First-principles data

compound; symmetry; case; functional; remark; result
unsupported 8-cation-layer (011) slab cleaved from ferroelectric o-HfO2 (Pca21); -; c as polar axis, positive polar surface decorated with F⁻ and negative one with H⁺, areal density 1 per 37 Å² each; r²SCAN+rVV10; "not checked against measurements; the bare film is only metastable; sensitive to the arrangement of H"; IE shift vs. bare film (from bulk Ev, avg. of both faces) 1.11 eV
amorphous SiO2 with 4.1 OH per nm²; -; "C atom (bonded to 3 H and C; one of 4 alike) of intact adsorbed Hf(OEt)4, coverage 0.34 per nm²"; r²SCAN ΔSCF on r²SCAN+rVV10 geometries; "its lab check passed, but had no case like this; one small patch, and a learned potential made the glass; the surface is metastable, as it has a lower form; at best metastable, as a reacted form is lower"; C 1s binding energy (referenced to the vacuum level of the adsorbate-free surface, calibrated to one measured line) 290.01 eV
MoBr4* + Al* → MoBr3* + AlBr* over Mo(110) at an Al precoverage of 14.3 per nm²; -; simulation cell of 1.12 nm² in the surface plane; harmonic transition-state theory on optB88-vdW//rev-vdW-DF2; "the same calculation in rev-vdW-DF2 missed its lab check on clean surfaces' barriers; it may split as it lands; may be too fast, as any rise to the separated fragments isn't counted"; "lg(kf/s⁻¹) at 200 °C, site-normalised, unit coverages 9.4; lg(kf/s⁻¹) at 300 °C, site-normalised, unit coverages 10.0; lg(kf/s⁻¹) at 400 °C, site-normalised, unit coverages 10.4"
hydrogen interstitial (H_i) in amorphous InGaZnO4; -; structure 4, 168 atoms per cell; r²SCAN + transition-state theory; "a learned potential made the glass; the activation energy is too high, to judge by measurements"; "log10 D (cm²/s) at 100 °C, q = +1 -17.9; log10 D (cm²/s) at 200 °C, q = +1 -14.1; log10 D (cm²/s) at 300 °C, q = +1 -11.7; log10 D (cm²/s) at 400 °C, q = +1 -10.0"
the reaction Ru(PhEt)(chd)* → Ru(cyclo[C(CH2CH2)CHCHCHCHCH])(chd)* + H* on Ru(10-15) precovered with 5.9 CO per nm²; -; 1.69 nm² cell, PhEt: ethylbenzene, chd: 1,3-cyclohexadiene; optB88-vdW//rev-vdW-DF2; the same calculation in rev-vdW-DF2 missed its lab check on clean surfaces' barriers; "apparent activation barrier, referenced to the gas-phase reactant -3.31 eV; ΔEa,app (covered − clean), with gas-phase reference states 1.47 eV"
bond scission of adsorbed CH2CHCH(CH2)O that gives CH2CHCHCH2* and O* on iridium (100); -; -; harmonic transition-state theory on r²SCAN+rVV10//rev-vdW-DF2; the same calculation in rev-vdW-DF2 missed its lab check on barriers; "log10 of the forward rate constant in s⁻¹ at 200 °C 6.4; log10 of the forward rate constant in s⁻¹ at 300 °C 7.7; log10 of the forward rate constant in s⁻¹ at 400 °C 8.6; base-10 logarithm of the per-site reverse rate constant in s⁻¹ at 300 °C and unit coverages 1.2"
Rh; Fm-3m; interstitial C paired with interstitial N, 108-site supercell, C–N distance 4.67 Å, no shared host neighbors, C coordinated by 6 Rh and N by 6 Rh; DFT (r2SCAN); not checked against measurements; binding energy Eb (positive values indicate an attractive interaction) -0.026 eV
ZnO; -; Ag dopant on a Zn site complexed with a Si dopant on a Zn site, charge +2, spin 1/2, about C1 symmetry, nucleus: Ag with 3 O at 2.06 to 2.13 Å, part of the defect and with the most spin; PBEsol on HSE06 geometries; "transition-metal guests' couplings missed their lab check; the orbital term is left out, and may be large"; "a_iso(¹⁰⁷Ag) 23.1 MHz; axial component b of the ¹⁰⁷Ag hyperfine tensor (A∥ = A_iso + 2b) 20.1 MHz"
the reaction Ti(CH3)* + H* → Ti* + CH4* on Si/Ti-terminated C54-TiSi2(131) (axes a < b < c); -; -; harmonic transition-state theory on optB88-vdW//rev-vdW-DF2; "the same calculation in rev-vdW-DF2 missed its lab check on barriers; the saddle is only one stage's, and another may be higher; DFT didn't follow the whole path"; "lg(kf/s⁻¹) at 200 °C, site-normalised, unit coverages 3.4; lg(kf/s⁻¹) at 300 °C, site-normalised, unit coverages 5.1; lg(kf/s⁻¹) at 400 °C, site-normalised, unit coverages 6.4; base-10 logarithm of the per-site reverse rate constant in s⁻¹ at 300 °C and unit coverages 6.4"
aqueous conversion of [Pb(C2H7O7P2)(H2O)4]⁺ (distorted pentagonal pyramidal, singlet, ligand bound by 2 phosphoryl O, protonated at alcohol O and phosphoryl O ×3) to [Pb(C2H7O7P2)(H2O)2]⁺ (seesaw, singlet, ligand bound by 2 phosphoryl O, protonated at alcohol O and phosphoryl O ×3); -; "balanced by liquid water; ligand, in any protonation state: 1-hydroxyethane-1,1-diphosphonate"; ωB97M-V/SMD//B3LYP-D4 with no outer waters; not checked against measurements; ΔG°(25 °C) -10.6 kJ mol⁻¹
AlP; F-43m; tensile axis ∥ [111], all other σij = 0; DFT (r2SCAN); -; "transverse strain ε⊥ orthogonal to [1-10] and the load under an applied tensile strain of 15% -1.8 %; transverse strain ε⊥ orthogonal to [1-10] and the load under an applied tensile strain of 17.5% -1.9 %; transverse strain ε⊥ orthogonal to [1-10] and the load under an applied tensile strain of 20% -1.8 %"
a-Si3N4 surface model with NH2 and NH terminations (areal densities of 4.3 and 4.3 nm⁻², respectively); -; "band of the antisymmetric N-H stretch of weakly hydrogen-bonded NH2 bonded to Si (mixed with the symmetric N-H stretch of hydrogen-bonded NH2 bonded to Si; one mode per cell) at the reacting site before the step N-H* + HfCl4 → N-HfCl3* + HCl, lateral cell size 1.2 nm²"; rev-vdW-DF2; "such values missed their lab check in r2SCAN+rVV10; one small patch, and a learned potential made the glass"; harm. freq. 3408 cm-1
trisilylamine adsorbed on Ge(100)-(2×1), with one OH and one H on each dimer, and every OH on the same side of the row; -; coverage 0.78 per nm², reacted: split into Si3NOH9 (with OH from the surface, unbound) and H (on Ge), 1 Si-H bond opened; rev-vdW-DF2//r²SCAN+rVV10; "not checked against measurements; other products may be lower"; energy of reactive adsorption from the gas phase, negative for exothermic adsorption -1.45 eV
bare rutile GeO2(110); -; ordered monolayer of the thiol C4H10S (R-SH → RS* + H*, R = butyl, H* on a surface anion), areal density 2.8 nm⁻², 1-molecule supercell; optB88-vdW on rev-vdW-DF2 geometries; "not checked against measurements; sensitive to the slab's thickness"; grafting energy per molecule from the vapour onto the ungrafted surface (favourable when negative) -1.91 eV
Ta2C; P-3m1; Li hopping between interstitial positions; DFT (r2SCAN); -; "QB(Li, TS) from Bader charge analysis 0.74 e; m_Li at the TS 0 Bohr magnetons; V_rel (saddle point) 10.4 Å^3; minimum Li-C distance at the transition state 1.86 Å; minimum Li-Ta distance at the transition state 2.01 Å"
cubic Y2O3; Ia-3; Zr dopant on an Y site complexed with an O vacancy, charge -1, on the Y site with 6 O at 2.25 to 2.33 Å, atom: Zr with 5 O at 2.09 to 2.39 Å, part of the defect; HSE06 ΔSCF on r²SCAN geometries; "such values missed their lab check, which had only other elements; the ground state's spin is unsure"; Zr 3d core-level shift with respect to Zr_Y in the +1 charge state -2.72 eV